Simulation summary

| crystal | space group | system | method | calculated energy band gap [eV] |
|---|---|---|---|---|
| Li2PdH4 | I4/mmm | (101) surface, 7.4 Å film | DFT (LDA) | 1.65 |